Simulation summary

We ran DFT (r2SCAN) on the 11 O atoms (those within 4 Å of the defect) at an O vacancy (charge 0; the missing O was bonded to 2 Ga and 1 Zn; nearest metals Ga at 1.6 Å, Ga at 1.6 Å, Zn at 2.0 Å, Zn at 3.8 Å and In at 3.8 Å) in InGaZnO4 in the amorphous phase (remark: not checked against measurements; a learned potential made the glass) and found that its mean initial-state O 1s binding-energy shift (relative to the same atoms without the defect) is 0.02 eV. When the 13 non-hydroxyl O atoms (those within 4 Å of the defect) at interstitial H (charge +1; as a hydroxyl; nearest metals Zn at 2.4 Å, In at 2.5 Å, Zn at 2.6 Å, In at 2.7 Å and Zn at 2.7 Å) in amorphous In-Zn oxide (In:Zn = 1:1) is calculated with DFT (r2SCAN) (remark: not checked against measurements; a learned potential made the glass; includes a lasting rearrangement of the glass; without the cell's charged background, about 0.2 eV higher per unit of positive charge), the mean initial-state O 1s binding-energy shift (relative to the same atoms without the defect) is 0.04 eV.